Simulation summary

Formula, Case, Method, Remark, Result
"strontium-doped ZrO2, monoclinic P21/c polymorph, 6.25% cation-site substitution, 3.12% of O sites vacant as compensation", "in-plane lattice fixed to the polar phase's (001) plane at 0% biaxial strain, most stable orientation of this phase, one Zr30Sr2O62 special quasirandom structure", r²SCAN+rVV10, -, "mean Sr charge state from Bader partitioning, positive for electron loss 1.59 e; mean Zr charge state from Bader partitioning, positive for electron loss 2.67 e; mean O charge state from Bader partitioning, positive for electron loss -1.34 e"
"P42/nmc-phase ZrO2 whose cation sites are 3.12% Sr and whose O sites are 1.56% vacant, the vacancies compensating the dopant", "fully relaxed Zr31SrO63 supercell, one special quasi-random structure", r²SCAN+rVV10, -, "mean Sr charge state from Bader partitioning, positive for electron loss 1.59 e; mean Zr charge state from Bader partitioning, positive for electron loss 2.69 e; mean O charge state from Bader partitioning, positive for electron loss -1.35 e"
polar o-ZrO2 with 3.12% of the cations replaced by Sr and 1.56% of the O sites left vacant as compensation, "(001)-oriented film at -3% biaxial strain, single Zr31SrO63 special quasirandom structure", r²SCAN+rVV10, -, "mean Sr charge state from Bader partitioning, positive for electron loss 1.58 e; mean Zr charge state from Bader partitioning, positive for electron loss 2.68 e; mean O charge state from Bader partitioning, positive for electron loss -1.34 e"
"P42/nmc-phase Hf0.5Zr0.5O2 whose cation sites are 3.12% Sr and whose O sites are 1.56% vacant, the vacancies compensating the dopant", "fully relaxed Zr16Hf15SrO63 supercell, one special quasi-random structure", r²SCAN+rVV10, "the tetragonal cell is distorted, and is tetragonal only on average", "mean Sr charge state from Bader partitioning, positive for electron loss 1.60 e; mean Hf charge state from Bader partitioning, positive for electron loss 2.73 e; mean Zr charge state from Bader partitioning, positive for electron loss 2.69 e; mean O charge state from Bader partitioning, positive for electron loss -1.36 e"